First-principles data

An O atom (bonded to 3 Ga; 2.72 Å from the defect) at an O vacancy holding two H (charge 0; as two H on metals; the missing O was bonded to 1 In and 2 Ga; nearest metals Ga at 1.9 Å, Ga at 2.0 Å, In at 2.2 Å, In at 3.2 Å and Ga at 3.2 Å) in amorphous In-Ga oxide (In:Ga = 1:1) was studied in LAK on r2SCAN geometries (remark: such values missed their lab check; a learned potential made the glass), where its ¹⁷O quadrupole coupling C_Q (eQV_zz/h) equals 3.86 MHz.
Within LAK on r2SCAN geometries, an O atom (bonded to 1 In, 1 Ga and 2 Zn; 3.59 Å from the defect) at an O vacancy (charge +2; the missing O was bonded to 2 In and 1 Zn; nearest metals In at 2.6 Å, In at 2.6 Å, Zn at 2.9 Å, Ga at 3.1 Å and In at 3.5 Å) in a-InGaZnO (In:Ga:Zn = 3:1:1) (remark: such values missed their lab check; a learned potential made the glass; includes a lasting rearrangement of the glass; the sign means little, as η is near 1) is found to have a ¹⁷O quadrupole coupling C_Q (eQV_zz/h) of -1.74 MHz.
An O atom (bonded to 2 In, 1 Ga and 1 Zn; to 1 In, 1 Ga and 1 Zn without the defect; 2.61 Å from the defect) at an O vacancy holding one H (charge +1; as H on metal; the missing O was bonded to 2 In and 1 Zn; nearest metals In at 2.1 Å, In at 2.1 Å, Zn at 2.3 Å, Ga at 2.9 Å and Zn at 3.1 Å) in amorphous InGaZnO₄ (a-InGaZnO₄) was studied in HSE06 on r2SCAN geometries (remark: such values missed their lab check; a learned potential made the glass; the structure isn't a minimum in HSE06), where its ¹⁷O quadrupole coupling C_Q (eQV_zz/h) equals 2.49 MHz.
An O atom (bonded to 4 Zn; 3.78 Å from the defect) at interstitial H (charge -1; as a hydroxyl; nearest metals Zn at 2.2 Å, In at 2.4 Å, Zn at 2.5 Å, In at 2.6 Å and Zn at 2.6 Å) in amorphous In-Zn oxide (In:Zn = 1:3) was studied in HSE06 on r2SCAN geometries (remark: such values missed their lab check; a learned potential made the glass; it may ionize in a larger cell; metals trap two of the electrons, and in HSE06 such forms are almost never as stable as charge +1; includes a lasting rearrangement of the glass), where its ¹⁷O quadrupole coupling C_Q (eQV_zz/h) equals -2.28 MHz.
An O atom (bonded to 4 In; 3.49 Å from the defect) at interstitial H (charge -1; as a hydroxyl; nearest metals In at 2.3 Å, In at 2.6 Å, In at 2.7 Å, In at 2.8 Å and In at 3.0 Å) in amorphous In2O3 was studied in LAK on r2SCAN geometries (remark: such values missed their lab check; a learned potential made the glass; it may ionize in a larger cell; metals trap two of the electrons, and in HSE06 such forms are almost never as stable as charge +1; includes a lasting rearrangement of the glass), where its ¹⁷O quadrupole coupling C_Q (eQV_zz/h) equals 1.68 MHz.
An O atom (bonded to 2 In and 2 Ga; 2.50 Å from the defect) at an O vacancy holding one H (charge -1; as H on metal; the missing O was bonded to 1 In and 2 Ga; nearest metals Ga at 1.7 Å, In at 1.8 Å, Ga at 2.3 Å, Ga at 3.2 Å and Ga at 3.3 Å) in a-InGaZnO (In:Ga:Zn = 1:4:1) was studied in HSE06 on r2SCAN geometries (remark: such values missed their lab check; a learned potential made the glass; metals trap two of the electrons, and in HSE06 such forms are almost never as stable as charge +1), where its ¹⁷O quadrupole coupling C_Q (eQV_zz/h) equals 3.39 MHz.
Within HSE06 on r2SCAN geometries, an O atom (bonded to 3 In; 3.78 Å from the defect) at interstitial H (charge +1; as a hydroxyl; nearest metals In at 2.6 Å, In at 2.7 Å, Zn at 2.7 Å, Zn at 2.8 Å and Zn at 3.0 Å) in amorphous In-Ga-Zn oxide (In:Ga:Zn = 2:1:2) (remark: such values missed their lab check; a learned potential made the glass) is found to have a ¹⁷O quadrupole coupling C_Q (eQV_zz/h) of 6.03 MHz.
Within r²SCAN, an O atom (bonded to 1 In, 1 Ga and 1 Zn; 3.68 Å from the defect) at interstitial H (charge +1; as a hydroxyl; nearest metals Zn at 2.2 Å, Zn at 2.4 Å, Zn at 2.5 Å, Ga at 2.5 Å and In at 2.7 Å) in amorphous In-Ga-Zn oxide (In:Ga:Zn = 1:1:2) (remark: such values missed their lab check; a learned potential made the glass) is found to have a ¹⁷O quadrupole coupling C_Q (eQV_zz/h) of 5.02 MHz and an electric field gradient asymmetry parameter of 0.45.
Within r²SCAN, an O atom (bonded to 1 In and 2 Ga; 2.72 Å from the defect) at an O vacancy holding one H (charge +1; as H on metal; the missing O was bonded to 1 In and 2 Ga; nearest metals Ga at 1.9 Å, In at 2.0 Å, Ga at 2.9 Å, In at 3.1 Å and Zn at 3.3 Å) in a-InGaZnO (In:Ga:Zn = 1:2:1) (remark: such values missed their lab check; a learned potential made the glass; includes a lasting rearrangement of the glass) is found to have a ¹⁷O quadrupole coupling C_Q (eQV_zz/h) of 4.87 MHz and an electric field gradient asymmetry parameter of 0.54.
Within LAK on r2SCAN geometries, an O atom (bonded to 2 In and 1 Ga; 2.68 Å from the defect) at an O vacancy (charge +2; the missing O was bonded to 2 In and 2 Ga; nearest metals Ga at 2.2 Å, In at 2.3 Å, In at 2.5 Å, Ga at 2.8 Å and Zn at 3.3 Å) in a-InGaZnO (In:Ga:Zn = 4:1:1) (remark: such values missed their lab check; a learned potential made the glass; includes a lasting rearrangement of the glass) is found to have a ¹⁷O quadrupole coupling C_Q (eQV_zz/h) of 3.06 MHz.
Within r²SCAN, an O atom (bonded to 2 In and 1 Ga at 1.84 to 2.11 Å) in amorphous indium gallium oxide with an atomic In:Ga ratio of 3:1 (pristine structure from quench run 4) (remark: such values missed their lab check; a learned potential made the glass) is found to have a ¹⁷O quadrupole coupling C_Q (eQV_zz/h) of 4.64 MHz and an electric field gradient asymmetry parameter of 0.27.
An O atom (bonded to 1 In and 2 Ga; 2.62 Å from the defect) at interstitial H (charge +1; as a hydroxyl; nearest metals Ga at 2.4 Å, Zn at 2.5 Å, Ga at 2.5 Å, Ga at 2.8 Å and In at 2.9 Å) in a-InGaZnO (In:Ga:Zn = 2:2:1) was studied in HSE06 on r2SCAN geometries (remark: such values missed their lab check; a learned potential made the glass; includes a lasting rearrangement of the glass), where its ¹⁷O quadrupole coupling C_Q (eQV_zz/h) equals 5.24 MHz.
Within LAK on r2SCAN geometries, an O atom (bonded to 1 In and 2 Ga at 1.86 to 2.07 Å) in a-InGaZnO (In:Ga:Zn = 3:2:1) (pristine structure from quench run 2) (remark: such values missed their lab check; a learned potential made the glass) is found to have a ¹⁷O quadrupole coupling C_Q (eQV_zz/h) of 5.92 MHz.
An O atom (bonded to 4 In; 2.74 Å from the defect) at interstitial H (charge -1; as H on metal; nearest metals Zn at 1.7 Å, In at 2.0 Å, In at 2.8 Å, In at 3.0 Å and Zn at 3.1 Å) in amorphous In-Ga-Zn oxide (In:Ga:Zn = 5:1:6) was studied in LAK on r2SCAN geometries (remark: such values missed their lab check; a learned potential made the glass; usually not the lowest form at this charge), where its ¹⁷O quadrupole coupling C_Q (eQV_zz/h) equals 1.67 MHz.
An O atom (bonded to 3 In and 1 Zn; 2.43 Å from the defect) at an O vacancy holding two H (charge +2; as one H on metal and a hydroxyl; the missing O was bonded to 4 In; nearest metals In at 2.0 Å, In at 2.1 Å, In at 2.4 Å, In at 2.6 Å and In at 3.5 Å) in amorphous indium zinc oxide with an atomic In:Zn ratio of 1:1 was studied in HSE06 on r2SCAN geometries (remark: such values missed their lab check; a learned potential made the glass), where its ¹⁷O quadrupole coupling C_Q (eQV_zz/h) equals 1.61 MHz.
Within r²SCAN, an O atom (bonded to 3 In at 2.12 to 2.15 Å) in a-InGaZnO (In:Ga:Zn = 10:1:1) (pristine structure from quench run 4) (remark: such values missed their lab check; a learned potential made the glass) is found to have a ¹⁷O quadrupole coupling C_Q (eQV_zz/h) of 5.20 MHz and an electric field gradient asymmetry parameter of 0.01.
An O atom (bonded to 1 In, 1 Ga and 2 Zn at 1.86 to 2.35 Å) in a-InGaZnO (In:Ga:Zn = 1:3:6) (pristine structure from quench run 1) was studied in r2SCAN with semicore states (remark: such values missed their lab check; a learned potential made the glass), where its ¹⁷O quadrupole coupling C_Q (eQV_zz/h) equals -2.88 MHz.
Within LAK on r2SCAN geometries, an O atom (neighbours Zn at 1.89 Å (which has 4 O), Zn at 1.94 Å (4 O), In at 2.02 Å (6 O); 3.25 Å from the defect) at an O vacancy holding one H (charge -1; as H on metal; the missing O was bonded to 2 In and 1 Ga; nearest metals Ga at 1.7 Å, In at 2.1 Å, Zn at 2.7 Å, In at 3.4 Å and Zn at 3.5 Å) in amorphous In-Ga-Zn oxide (In:Ga:Zn = 4:2:3) (remark: such values missed their lab check; a learned potential made the glass; it may ionize in a larger cell; metals trap two of the electrons, and in HSE06 such forms are almost never as stable as charge +1; includes a lasting rearrangement of the glass) is found to have a ¹⁷O quadrupole coupling C_Q (eQV_zz/h) of 3.86 MHz and an electric field gradient asymmetry parameter of 0.66.
An O atom (bonded to 2 In, 1 Ga and 1 Zn; to 2 In and 1 Ga without the defect; 2.58 Å from the defect) at interstitial H (charge -1; as H on metal; nearest metals Zn at 1.6 Å, Ga at 2.2 Å, Zn at 2.7 Å, Ga at 2.9 Å and In at 3.0 Å) in a-InGaZnO (In:Ga:Zn = 1:3:2) was studied in HSE06 on r2SCAN geometries (remark: such values missed their lab check; a learned potential made the glass; usually not the lowest form at this charge), where its ¹⁷O quadrupole coupling C_Q (eQV_zz/h) equals 3.13 MHz.
An O atom (bonded to 1 In and 3 Zn at 2.01 to 2.11 Å) in amorphous In-Ga-Zn oxide (In:Ga:Zn = 3:1:2) (defect-free, quenched sample 6) was studied in HSE06 on r2SCAN geometries (remark: such values missed their lab check; a learned potential made the glass), where its ¹⁷O quadrupole coupling C_Q (eQV_zz/h) equals -2.15 MHz.
Within LAK on r2SCAN geometries, an O atom (bonded to 2 In and 1 Zn; 3.80 Å from the defect) at an O vacancy (charge +2; the missing O was bonded to 2 In and 2 Zn; nearest metals Zn at 1.8 Å, Zn at 2.1 Å, In at 2.3 Å, In at 2.7 Å and Ga at 3.3 Å) in amorphous In-Ga-Zn oxide (In:Ga:Zn = 2:1:1) (remark: such values missed their lab check; a learned potential made the glass; includes a lasting rearrangement of the glass; the sign means little, as η is near 1) is found to have a ¹⁷O quadrupole coupling C_Q (eQV_zz/h) of 1.50 MHz.
Within HSE06 on r2SCAN geometries, an O atom (bonded to 2 Ga and 1 Zn; 3.01 Å from the defect) at an O vacancy holding one H (charge -1; as H on metal; the missing O was bonded to 3 Ga; nearest metals Ga at 1.4 Å, Ga at 1.6 Å, Ga at 2.2 Å, Ga at 3.4 Å and Zn at 3.4 Å) in amorphous gallium zinc oxide with an atomic Ga:Zn ratio of 2:1 (remark: such values missed their lab check; a learned potential made the glass; metals trap two of the electrons, and in HSE06 such forms are almost never as stable as charge +1) is found to have a ¹⁷O quadrupole coupling C_Q (eQV_zz/h) of 5.89 MHz.
Within r²SCAN, an O atom (bonded to 3 Ga; 3.75 Å from the defect) at interstitial H (charge -1; as a hydroxyl; nearest metals Ga at 2.3 Å, Ga at 2.4 Å, In at 2.6 Å, Ga at 2.8 Å and Ga at 3.0 Å) in amorphous In-Ga oxide (In:Ga = 1:5) (remark: such values missed their lab check; a learned potential made the glass; metals trap two of the electrons, and in HSE06 such forms are almost never as stable as charge +1) is found to have a ¹⁷O quadrupole coupling C_Q (eQV_zz/h) of 5.62 MHz and an electric field gradient asymmetry parameter of 0.59.
An O atom (bonded to 4 Zn; 3.73 Å from the defect) at interstitial H (charge -1; as a hydroxyl; nearest metals Zn at 2.3 Å, Zn at 2.4 Å, Zn at 2.4 Å, Zn at 2.5 Å and In at 2.8 Å) in amorphous indium zinc oxide with an atomic In:Zn ratio of 1:5 was studied in r²SCAN (remark: such values missed their lab check; a learned potential made the glass; it may ionize in a larger cell; metals trap two of the electrons, and in HSE06 such forms are almost never as stable as charge +1), where its ¹⁷O quadrupole coupling C_Q (eQV_zz/h) equals 2.69 MHz and its electric field gradient asymmetry parameter equals 0.33.